Calculated properties

As2Se3 (No. 166), two-dimensional crystal, 1 ML
functional: LDA
cleavage energy: 0.3 J m-2